Formula  Method  net spin moment [μB per atom]
half-Heusler yttrium platinum bismuth  r²SCAN+rVV10  0.0